{"compound": "monoclinic Ga5Zn2Mg4", "space_group": "P2/m, no. 10", "method": "DFT (r2SCAN)", "mean Bader basin volume (Mg) [Å³]": 6.4, "mean Bader basin volume (Zn) [Å³]": 22.0, "mean Bader basin volume (Ga) [Å³]": 25.1}
{"compound": "Sc2Zn3Sn", "space_group": "Fmmm", "method": "DFT (r2SCAN)", "states at the Fermi level [per eV per atom]": 0.53}